## cadmium mercury zinc selenide CdHgZn2Se4 (space group Pm, No. 6), Cu(Hg), 1 in every 4 substituted
r²SCAN+D3(BJ)-ATM results
remark: doubtful: the moment doesn't fit the electron count, so bands are partly filled on this k-mesh
net spin magnetization integrated over the cell: 0.851 Bohr magnetons
largest single-site spin moment (m_max): 0.251 Bohr magnetons

## magnesium hafnium sulfide MgHf4S8 (space group C2/m, No. 12), Br(S) (site 2 of 3), 1 in every 16 substituted
hybrid DFT (HSE06) results
average DOS within approximately ±0.4 eV of the Fermi level: 0.278 states/eV per atom

## rhodium tantalum oxide RhTaO4 (space group P2/c, No. 13), (001) facet, 10.2-Å-thick slab
hybrid DFT (HSE06) results
specific surface energy: 1.7 J m⁻²

## Sn4S6SeTe (space group R3m, No. 160), neutral Te(i), cell size N_atoms = 24
SCAN+rVV10 results
calculated energy gap between occupied and unoccupied states: 0.000 eV

## Sc5HfN6 (space group C2/m), (010) surface, 9.5 Å film
r²SCAN+SOC results
average DOS within approximately ±0.2 eV of the Fermi level: 0.222 states/eV per atom

## molybdenum platinum germanide MoPt2Ge3 (space group Pmc21, No. 26)
PET-MAD-S 1.6 (machine-learned potential) results
E_f: -0.3 eV/atom

## CaBiO2I (space group I4mm), (100) surface, 6.0 Å film
optB86b-vdW results
remark: doubtful: it includes the strain energy of another functional's geometry
specific surface energy: 1.0 J m⁻²

## BaMnWO6 (space group P312), neutral Ba interstitial, 27-atom cell, from the pure elements
hybrid DFT (HSE06) results
E_f: -2.6 eV

## Ti-V-Al compound TiVAl2 (space group I4/mmm, No. 139), (100) facet, 9.6-Å-thick slab
DFT (PBEsol) results
calculated bandgap energy: 0.0 eV

## InSb3Se6(010) (space group P21/m, No. 11), 4.1-Å-thick slab
HSEsol results
electron affinity (EA): 3.7 eV

## iron cobalt nickel boride FeCoNiB3 (space group Cm, No. 8), Cu(Ni) (site 2 of 2), 1 in every 6 substituted
DFT (r2SCAN) results
remark: doubtful: the cells may be in different spin or electronic states, so their differences needn't come from the stated change
spin polarization around the Fermi energy: -7.05 %
net spin magnetization integrated over the cell: 9.634 Bohr magnetons
largest single-site spin moment (m_max): 1.699 Bohr magnetons

## scheelite-type TcCsO4(001), 7.0-Å-thick slab
DFT (LDA) results
electron affinity (EA): 3.8 eV

## tin mercury selenide SnHgSe2 (space group R3m, No. 160), neutral Sn(Hg), 28-atom simulation cell, with respect to the elemental phases
rev-vdW-DF2 results
E_f: -1.3 eV

## HgSe (space group Pmn21), (100) surface, 7.9 Å film
DFT (PBEsol) results
remark: doubtful: a label or description may not fit the structure that was computed
calculated Eg (direct): 0.433 eV
observed: bulk HgSe (F-43m): band gap = 0.0 eV (zero-gap material)

## Ge2Bi2Se5(010) (space group Cm, No. 8), 5.7-Å-thick slab
r²SCAN+rVV10 results
electron affinity (EA): 3.5 eV

## indium manganese hafnium sulfide In2MnHf2S6 (space group C2/m, No. 12)
DFT (PBEsol) results
E_f: -1.0 eV/atom

## magnesium gold arsenide Mg4Au3As (space group R-3m, No. 166)
DFT (PBEsol) results
volume: 18 Å3/atom

## Ag-In-Bi compound AgInBi (space group Immm, No. 71), (001) facet, 5.9-Å-thick slab
DFT (PBEsol) results
average DOS within approximately ±0.2 eV of the Fermi level: 0.753 states/eV per atom

## NbCuTe2 (space group P21/m), (010) surface, 5.7 Å film
hybrid DFT (HSE06) results
VBM depth below vacuum: 4.9 eV

## Co3PdSiGe3 (space group Cm, No. 8), Pt(Pd), 1 in every 4 substituted
r²SCAN+rVV10 results
average DOS within approximately ±0.4 eV of the Fermi level: 0.508 states/eV per atom

## Ca-Ag compound Ca2Ag (space group I4/mcm, No. 140)
DFT (LDA) results
average DOS within approximately ±0.4 eV of the Fermi level: 0.782 states/eV per atom

## D03 AlFe3
hybrid DFT (HSE06) results
largest single-site spin moment (m_max): 3.054 Bohr magnetons
observed: ordered moment = 2.2 μB (for Fe, Fe_I site with eight Fe neighbours, ordered compound)

## Pb8S4Se3Te (space group P-1, No. 2), neutral V(S) (site 2 of 2), 32-atom simulation cell, with respect to the elemental phases
DFT (r2SCAN) results
E_f: 2.5 eV

## CuScSrSSe2(110) (space group Cmcm, No. 63), 11.2-Å-thick slab
DFT (r2SCAN) results
specific surface energy: 0.7 J m⁻²

## Zr3C2O(010) (space group C2/m, No. 12), 4.9-Å-thick slab
AM05 results
average DOS within approximately ±0.2 eV of the Fermi level: 0.301 states/eV per atom

## KNaMg2P2 (space group P4mm), neutral P vacancy (site 2 of 2), 24-atom cell
HLE17 results
largest single-site spin moment (m_max): 0.052 Bohr magnetons

## HgAg2SI2(100) (space group Cmc21, No. 36), 6.8-Å-thick slab
DFT (r2SCAN) results
specific surface energy: 0.2 J m⁻²

## titanium platinum germanide TiPtGe2 (space group Pmc21, No. 26), (010) facet, 19.3-Å-thick slab
r²SCAN+rVV10 results
WF: 4.9 eV

## Ca-Mn-Pd compound Ca2MnPd9 (space group P4/mmm, No. 123)
SCAN+rVV10 results
average DOS within approximately ±0.4 eV of the Fermi level: 0.738 states/eV per atom
spin polarization around the Fermi energy: -11.14 %
largest single-site spin moment (m_max): 4.156 Bohr magnetons

## Ru2Co3Ni5 (space group P3m1), Ir substituting for Co (site 2 of 3), 8.33% Ir
N12 results
average DOS within approximately ±0.4 eV of the Fermi level: 1.392 states/eV per atom
spin polarization around the Fermi energy: -36.00 %
net spin magnetization integrated over the cell: 25.41 Bohr magnetons
largest single-site spin moment (m_max): 1.652 Bohr magnetons

## Sn2InPd2RhY3(110) (space group Amm2, No. 38), 3.6-Å-thick slab
DFT (r2SCAN) results
average nearest-neighbor distance: 2.702 Å
film thickness t from the outermost nuclear positions: 2.337 Å
shortest interatomic distance d_min: 2.634 Å

## platinum indium fluoride PtInF6 (space group C2/m, No. 12)
r²SCAN+D3(BJ) results
volume: 14 Å3/atom